Simulation summary

r²SCAN+rVV10 run on bare C54-TiSi2(001), surface Ti atom (bonded to 8 Si, and to O of the adsorbate; level with the adsorbate-free surface's top heavy atom) beside intact adsorbed H2O2, coverage 0.64 per nm² (remark: the thin slab distorts; the surface is metastable, as it has a lower form; at best metastable, as a reacted form is lower) finished: shortest bond length Ti-Si = 2.56 Å, longest bond length Ti-Si = 2.91 Å, bond length Ti-O (to the adsorbate) = 2.14 Å